DFT results

Crystal  Space group  Theory  Remark  Result  experiment
In2Al3As5  Imm2  PBEsol  doubtful  relative permittivity εr (electronic contribution, averaged over directions) 11.55; static refractive index n(0) averaged over directions 3.398  -
SnTiO4  Pmn21  PBE  -  relative permittivity εr (electronic contribution, averaged over directions) 5.974  -
AlBN2  P3m1  PBEsol  -  relative permittivity εr (electronic contribution, averaged over directions) 4.936; static refractive index n(0) averaged over directions 2.222; optical anisotropy Δn (ne − no) 0.003  -
Al3InAsSb3  R3m  PBEsol  doubtful  relative permittivity εr (electronic contribution, averaged over directions) 12.86; static refractive index n(0) averaged over directions 3.586  -
Li3PSe2S2  Fmm2  LDA  -  relative permittivity εr (electronic contribution, averaged over directions) 5.039; static refractive index n(0) averaged over directions 2.245  -
chalcopyrite AgAlS2  -  PBE  -  relative permittivity εr (electronic contribution, averaged over directions) 5.790; static refractive index n(0) averaged over directions 2.406  refractive index 2.3 (chalcopyrite)
KYSO  P2/m  PBEsol  -  relative permittivity εr (electronic contribution, averaged over directions) 4.343; static refractive index n(0) averaged over directions 2.084  -
CsKSnCl6  F-43m  PBE  -  relative permittivity εr (electronic contribution, averaged over directions) 2.740; static refractive index n(0) averaged over directions 1.655; optical anisotropy Δn (ne − no) 0.000  -